DFT results

Compound; Symmetry; Functional; Reflectance (450 nm) [%]; Reflectance (550 nm) [%]; Reflectance (633 nm) [%]; Reflectance (650 nm) [%]
intermetallic YPdSn; P-62m, #189; DFT (r2SCAN); 45; 47; 53; 55
intermetallic V2CrRh; P4/mmm, #123; DFT (r2SCAN); 59; 57; 59; 59
Ba2Zn3InGe4; P-4m2; DFT (r2SCAN); 58; 52; 52; 53
intermetallic Pd2CuGa; I4/mmm, #139; DFT (r2SCAN); 51; 56; 59; 60
Ba2Pt2Ga; C2/c; DFT (r2SCAN); 42; 53; 55; 55
intermetallic Sc5TaRu6; Cmmm, #65; DFT (r2SCAN); 45; 47; 44; 42
intermetallic LaSc2Al; P4/mmm, #123; DFT (r2SCAN); 64; 61; 62; 63
intermetallic Sc2MgZn; P4/mmm, #123; DFT (r2SCAN); 53; 54; 58; 60
intermetallic VNiGa2; P4/mmm, #123; DFT (r2SCAN); 49; 60; 59; 59
Ti2Rh3Pt3; Pmmm; DFT (r2SCAN); 71; 63; 65; 65
Y8CAs3S3; R-3m; DFT (r2SCAN); 28; 25; 18; 17
intermetallic BaCaAu10; Pmmm, #47; DFT (r2SCAN); 45; 56; 63; 62